DFT results

compound  symmetry  case  method  E_f [eV per atom]
Sc3In2Al3N8  C2/m  C2/m order with 33% unlike pairs  PET-OMAD-S+D3(BJ) (machine-learned potential)  -1.25